Computed values

| Crystal | Space group | Method | Volume [Å³ per atom] |
|---|---|---|---|
| Hg₄S₂SeTe | Pm, no. 6 | HSE12s | 29.0 |